Calculated properties

When a Zn substitutional on Al ($\mathrm{Zn_{Al}}$) in LiHfPtAl (space group F-43m) (1 of 8 replaced) is calculated with DFT-PBEsol, the substitution energy is 1.22 eV. We ran DFT-PBEsol on an Au substitutional on As ($\mathrm{Au_{As}}$) in luzonite Cu$_3$AsS$_4$ (1 of 4 replaced) and found that its substitution energy is 0.91 eV. We ran DFT-PBEsol on In substituting for Hg in CdHgTe2 (space group P3121) (1 in 9) and found that its substitution energy is 0.11 eV. We ran SG4 on an In substitutional on Zn ($\mathrm{In_{Zn}}$) (site 2 of 5) in Y$_2$AuZn$_7$ (space group C222) (1 of 21 replaced) (remark: doubtful: it includes the strain energy of another functional's geometry) and found that its substitution energy is -0.11 eV. When a Ga substitutional on Sn ($\mathrm{Ga_{Sn}}$) (site 4 of 6) in AuCuInSn$_3$ (space group P3m1) (1 of 18 replaced) is calculated with optPBE-vdW (remark: doubtful: it includes the strain energy of another functional's geometry), the substitution energy is -0.04 eV. When a Mo substitutional on vanadium ($\mathrm{Mo_{V}}$) (site 2 of 2) in hexagonal Laves phase ZrV$_2$ (1 of 24 replaced) is calculated with DFT-HSE06, the substitution energy is -1.14 eV. When a Hf substitutional on Ta ($\mathrm{Hf_{Ta}}$) in Ta$_2$Co (space group I4/mcm) (1 of 16 replaced) is calculated with r2SCAN+SOC, the substitution energy is 0.17 eV. When a Zn substitutional on Co ($\mathrm{Zn_{Co}}$) (site 4 of 4) in Co$_8$Ge$_5$Si$_3$ (space group R3) (1 of 16 replaced) is calculated with DFT-PBEsol, the substitution energy is 1.90 eV. We ran DFT (LDA) on Zr substituting for Mg (4-fold site) in Mg2SiO4 (space group Cmc21) (1 in 12) (remark: doubtful: it includes the strain energy of another functional's geometry) and found that its substitution energy is 3.74 eV. We ran DFT-PBEsol on a H substitutional on N ($\mathrm{H_{N}}$) (next to 2 W and 3 Zr) in ZrWN$_2$ (space group P-6m2) (1 of 16 replaced) and found that its substitution energy is 1.30 eV. When a La substitutional on Ba ($\mathrm{La_{Ba}}$) in double perovskite Ba$_2$EuSbO$_6$ (1 of 8 replaced) is calculated with MACE-MPA-0 (machine-learned potential), the substitution energy is -1.27 eV. When a S substitutional on O ($\mathrm{S_{O}}$) in CaBiO$_2$I (space group Cmcm) (1 of 12 replaced) is calculated with DFT (LDA) (remark: doubtful: it includes the strain energy of another functional's geometry), the substitution energy is 3.26 eV.